formula  system  functional  remark  ¹⁷O quadrupole coupling constant (C_Q) [MHz]
InGaZnO$_{4}$ (amorphous)  O atom (bonded to 2 Ga and 1 Zn; 2.72 Å from the defect) at an O vacancy holding one H (charge -1; as H on metal; the missing O was bonded to 2 Ga and 1 Zn; nearest metals Ga at 1.9 Å, Zn at 2.5 Å, Ga at 2.9 Å, Ga at 3.1 Å and In at 3.6 Å)  LAK on r2SCAN geometries  such values missed their lab check; a learned potential made the glass; metals trap two of the electrons, and in HSE06 such forms are almost never as stable as charge +1; includes a lasting rearrangement of the glass  5.68